DFT results

| Formula | Space group | System | Theory | Result | experiment |
|---|---|---|---|---|---|
| tetragonal BaCu2S2 | I4_1/amd | -3% isotropic strain within the (001) plane | HSE06 | theoretical Eg (direct) 2.657 eV | unstrained BaCu2S2 (α, Pnma): band gap = 2.3 eV |
| BSi2P | I-42d | at 12 GPa | r²SCAN | theoretical Eg (direct) 0.398 eV | - |
| ZrNiCuSi2 | I-4m2 | -2.4% uniaxial strain along [100] | PBEsol | cell volume per atom 13.6 Å3/atom | - |
| rhombohedral NiPtF6 | R-3 | +1.5% isotropic strain within the (10-10) plane | SevenNet-0 (machine-learned potential) | min. optical phonon freq. at Γ (imag. as negative) 121.5 cm-1 | - |